| Formula | Space group | Case | experiment | Functional | Result |
|---|---|---|---|---|---|
| perovskite KMgF3 | Pm-3m | - | - | mBJ | calculated bandgap energy 10.76 eV |
| rock salt NaCl | - | (110) facet, 15.8 Å thick film | NaCl (Fm-3m): ionisation energy 8.54 eV (photoelectric threshold) | HSEsol | ionization potential 7.27 eV |